First-principles data

| compound | symmetry | system | method | result | observed |
|---|---|---|---|---|---|
| ordered MoS0.25Se1.75 | P3m1, No. 156 | phosphorus substitutional on selenium (site 3 of 7), 1 in 21 | MACE-MPA-0+D3(BJ) (machine-learned potential) | ΔE_sub 1.1 eV | - |
| BP | P-6m2 | sheet, 2 layers | HSE06@PBE | computed VBM–CBM gap 1.1 eV | bulk BP (F-43m): band gap = 2.0 eV (298 K) |